When the band of the Mo-O stretch of OH bonded to Mo (mixed with the bend of OH bonded to Ga; Mo-O stretch of O bonded to Ga and Mo; one mode per cell) at the reacting site after the step O-MoO2Cl* + H2O → O-MoO2(OH)* + HCl (earlier: MoO2Cl2 binds at O-H and loses Cl as HCl) on amorphous InGaZnO₄ surface with 6.9 OH groups per nm² (cell area 1.2 nm²) is calculated with r²SCAN+rVV10 (remark: one small patch, and a learned potential made the glass; the product may have lower forms), the average length of the stretching bonds is 1.832 Å, the Cartesian interatomic force constant along the bond is 26.7 eV/Å² and the share of the assigned vibration in the band is 28 %.